1. rearranged form of bare monoclinic HfO2(001), then modified (O replaced by 2 Cl: 0.9 per nm²), recoil ejection of HfCl from the surface, kick along the outward normal to the group HfCl as a whole, which has 4 Hf-O bonds to the surface and whose Hf lies 1.77 Å below the highest atom, 1.06 nm² cell at 0 K, one trajectory after a recoil of 20.65 eV, the departing fragment being the kicked atoms with any ligands that hung on them, less any that have broken away: r2SCAN molecular dynamics (remark: may be off, as the trajectory didn't conserve energy well) out-of-plane kinetic energy of the departing fragment at 13.51 fs 18.53 eV, out-of-plane kinetic energy of the departing fragment at 26.5 fs 15.57 eV, out-of-plane kinetic energy of the departing fragment at 39.99 fs 12.68 eV, out-of-plane kinetic energy of the departing fragment at 53.78 fs 10.06 eV, out-of-plane kinetic energy of the departing fragment at 73.38 fs 7.08 eV, out-of-plane kinetic energy of the departing fragment at 93.4 fs 5.61 eV